DFT results

Within DFT (r2SCAN), interfacial F in the Mo(110)/N-TiN(111) coincidence interface (N-terminated TiN) (energetically preferred site, 0.98 nm² of interface per solute atom, 14:13 surface cells matched at 0.8°, mismatch strain of 0.2% and -2.7% taken up by TiN) (remark: an idealized interface, with no sites tried inside the TiN) is found to have a distance from the F solute to the nearest Mo atom of 2.07 Å, a distance from the F solute to the nearest N atom of 2.62 Å, a Bader charge of solute F of -0.75 e and a V_Vor(F solute) of 14.1 Å3.